Computed values

FrHgPuSe3 (space group Cmcm) by r2SCAN+rVV10 -> nearest neighbours (Hg–Se) 2.60 Å, nearest neighbours (Pu–Se) 2.95 Å, nearest neighbours (Fr–Se) 3.66 Å
nickel germanide (Ni7Ge) (space group Fm-3m) by r2SCAN -> nearest neighbours (Ni–Ge) 2.48 Å, nearest neighbours (Ni–Ni) 2.48 Å
intermetallic Hf2Ni9Al (space group P4/mmm) by r2SCAN -> nearest neighbours (Ni–Al) 2.48 Å, nearest neighbours (Ni–Ni) 2.48 Å, nearest neighbours (Hf–Ni) 2.59 Å
yttrium tin sulfide (Y3SnS6) (space group Cmc2_1) by r2SCAN -> nearest neighbours (Sn–S) 2.52 Å, nearest neighbours (Y–S) 2.71 Å
zirconium iron boride (Zr2Fe5B4) (space group Fmmm) by r2SCAN -> nearest neighbours (Fe–B) 1.97 Å, nearest neighbours (Zr–B) 2.60 Å
Rb4IO5 (space group I4) by r2SCAN -> nearest neighbours (I–O) 1.84 Å, nearest neighbours (Rb–O) 2.78 Å
intermetallic TiTaSn (space group I4/mmm) by r2SCAN -> nearest neighbours (Ti–Sn) 2.81 Å, nearest neighbours (Ta–Ta) 2.82 Å
MgMnRh14 (space group P4/mmm) by r2SCAN -> nearest neighbours (Rh–Rh) 2.67 Å, nearest neighbours (Mg–Rh) 2.69 Å, nearest neighbours (Mn–Rh) 2.69 Å
Ba4TeSeS2 (space group P2/m) by r2SCAN+rVV10 -> nearest neighbours (Ba–S) 3.20 Å, nearest neighbours (Ba–Se) 3.34 Å, nearest neighbours (Ba–Te) 3.40 Å
ZnPtCl6 (space group C2) by r2SCAN+rVV10 -> nearest neighbours (Pt–Cl) 2.33 Å, nearest neighbours (Zn–Cl) 2.43 Å
zirconium nickel hydride (ZrNiH) (space group Cmcm) by r2SCAN -> nearest neighbours (Zr–H) 2.14 Å, nearest neighbours (Ni–H) 2.39 Å
CeCuOS (space group P4/nmm) by r2SCAN -> nearest neighbours (Ce–O) 2.33 Å, nearest neighbours (Cu–S) 2.40 Å
C18H16F4N2 (space group P-1) by r2SCAN+rVV10 -> nearest neighbours (C–H) 1.08 Å, nearest neighbours (C–N) 1.27 Å, nearest neighbours (C–F) 1.34 Å, nearest neighbours (C–C) 1.38 Å
Y3MgIn3Te8 (space group R-3m) by r2SCAN+rVV10 -> nearest neighbours (Mg–Te) 2.99 Å, nearest neighbours (Y–Te) 3.06 Å, nearest neighbours (In–Te) 3.17 Å
cesium neptunium sulfide (CsNpS2) (space group P6_3/mmc) by r2SCAN+rVV10 -> nearest neighbours (Np–S) 2.84 Å, nearest neighbours (Cs–S) 3.48 Å
barium palladium phosphide (Ba3Pd2P3) (space group Cmcm) by r2SCAN+rVV10 -> nearest neighbours (P–P) 2.25 Å, nearest neighbours (Pd–P) 2.51 Å, nearest neighbours (Ba–Pd) 3.19 Å, nearest neighbours (Ba–P) 3.20 Å
yttrium copper phosphide (Y2Cu2P3) (space group C2/m) by r2SCAN -> nearest neighbours (P–P) 2.25 Å, nearest neighbours (Cu–P) 2.32 Å, nearest neighbours (Y–P) 2.77 Å
thallium manganese titanium sulfide (Tl2Mn2TiS6) (space group C2/m) by r2SCAN -> nearest neighbours (Mn–S) 2.44 Å, nearest neighbours (Ti–S) 2.44 Å, nearest neighbours (Tl–S) 3.14 Å
Ba(O2)F3 (space group P-1) by r2SCAN+rVV10 -> nearest neighbours (O–O) 1.16 Å, nearest neighbours (O–F) 1.85 Å, nearest neighbours (Ba–F) 2.57 Å
intermetallic YbAl3 (space group Pm-3m) by r2SCAN -> nearest neighbours (Yb–Al) 2.97 Å
ScPt2Au (space group I4/mmm) by r2SCAN -> nearest neighbours (Pt–Au) 2.85 Å, nearest neighbours (Sc–Pt) 2.85 Å
CsAsP2Se7 (space group C2) by r2SCAN+rVV10 -> nearest neighbours (P–Se) 2.17 Å, nearest neighbours (As–Se) 2.67 Å, nearest neighbours (Cs–Se) 3.61 Å
manganese gallium selenide (MnGaSe3) (space group Pnma) by r2SCAN -> nearest neighbours (Ga–Se) 2.41 Å, nearest neighbours (Mn–Se) 2.57 Å
Cs2GdHoSe4 (space group P-3m1) by r2SCAN+rVV10 -> nearest neighbours (Ho–Se) 2.88 Å, nearest neighbours (Gd–Se) 2.90 Å, nearest neighbours (Cs–Se) 3.56 Å
CoNSe (space group C2/m) by r2SCAN+rVV10 -> nearest neighbours (N–N) 1.09 Å, nearest neighbours (Co–Se) 2.34 Å
intermetallic CaNi6Al12 (space group R-3m) by r2SCAN -> nearest neighbours (Ni–Al) 2.36 Å, nearest neighbours (Ca–Al) 3.19 Å
SrScS2F (space group P4/mmm) by r2SCAN -> nearest neighbours (Sc–F) 2.03 Å, nearest neighbours (Sc–S) 2.52 Å, nearest neighbours (Sr–S) 3.24 Å
CsNpGeI6 (space group C2) by r2SCAN+rVV10 -> nearest neighbours (Ge–I) 3.00 Å, nearest neighbours (Np–I) 3.11 Å, nearest neighbours (Cs–I) 3.74 Å
palladium platinum silver boride (PdPtAgB) (space group R3m) by r2SCAN -> nearest neighbours (Pt–B) 2.09 Å, nearest neighbours (Pd–B) 2.19 Å, nearest neighbours (Pd–Ag) 2.85 Å
potassium barium bismuth oxide (KBa3BiO6) (space group R-3c) by r2SCAN -> nearest neighbours (Bi–O) 2.15 Å, nearest neighbours (K–O) 2.66 Å, nearest neighbours (Ba–O) 2.75 Å
tantalum rhodium phosphide (TaRhP) (space group P-62m) by r2SCAN -> nearest neighbours (Rh–P) 2.31 Å, nearest neighbours (Ta–P) 2.51 Å
intermetallic Y4Co2Cu (space group Cm) by r2SCAN -> nearest neighbours (Co–Co) 2.26 Å, nearest neighbours (Co–Cu) 2.49 Å, nearest neighbours (Y–Co) 2.69 Å, nearest neighbours (Y–Cu) 2.85 Å